Computed values

r²SCAN+D4 predicts that the (100) surface of Mg2Cd3Se2Te3 [I-4m2] (8.9 Å film) has an electron affinity χ of 3.82 eV.

DFT (r2SCAN) predicts that Li3Ta2NbCo3Al3 [Imm2] (remark: doubtful) has a hole eff. mass (directional harmonic avg.) of 0.436 mₑ.

hybrid DFT (HSE06) predicts that the (110) surface of TiTaNbRu3 [P4mm] (8.6 Å film) has a WF of 4.72 eV.

DFT (r2SCAN) gives a Ge substitutional on Al (Ge_Al) (14-fold site) in Fe4Al3Si [P4/mmm] (1 in 12) an average DOS within approximately ±0.4 eV of the Fermi level of 0.726 states/eV per atom, an electron spin polarization in an energy window around EF of -43.72 %, a M_tot per cell of 6.533 μB and a maximum local spin moment of 1.075 μB.

DFT-PBEsol gives SnGeC2 [P-4m2] a cell volume per atom of 13.8 A^3/atom.

N12 gives the (11-20) MgPbS2 surface [R-3m] (3.9 Å film) a valence band maximum below the vacuum level of 5.13 eV.

DFT-PBEsol predicts that a (111)-oriented surface of cubic diamond (C) (10.3 Å film, hydrogen-capped) has an electron affinity χ of 0.77 eV.

DFT-PBEsol gives the (11-20) Sc2SbTe surface [P63/mmc] (4.1 Å film) a WF of 4.32 eV.

HISS gives the (100) Hf4Fe surface [I4/m] (7.7 Å film) a net spin moment of 0.18 μB per atom.

hybrid DFT (HSE06) gives Ba2Bi2NiTe2O12 [R-3] an a-axis lattice constant of 5.639 Å, a c lattice constant of 28.14 Å, a volumetric mass density of 7.706 g/cc, a mean NN distance of 2.052 Å and an average distance from Ba to its 12 nearest neighbors of 2.940 Å.

DFT-PBEsol predicts that a neutral Al-site vacancy (V_Al) (site 7 of 7) in GaAl7P3As5 [Pm] (32-atom cell, from the pure elements) has an E_form of 4.16 eV.

DFT (r2SCAN) gives the (110) Sc5FeZn4 surface [P4/mmm] (4.6 Å film) an average DOS within approximately ±0.2 eV of the Fermi level of 1.143 states/eV per atom.

SOGGA predicts that Fe4Pt3Ni [P4/mmm] has a net spin moment of 1.61 μB per atom.

hybrid DFT (HSE06) gives the (10-10) surface of LaCuGa [P-62m] (12.2 Å film) (remark: doubtful: it includes the strain energy of another functional's geometry) an E_surf of 1.00 J/m^2.

PBEsol+D3(BJ) gives the (110) SrCaAuN surface [Cmcm] (10.8 Å film) (remark: doubtful: the gap is so narrow that the bands may be crossed or inverted) a calculated band gap of 0.04 eV.

hybrid DFT (HSE06) predicts that Ca2Ag3Au5P4 [Pm] (remark: doubtful: it includes the strain energy of another functional's geometry) has a formation energy referenced to the P42/mnm phases of CaAg4P2 and CaAu4P2 of -21.42 meV atom⁻¹.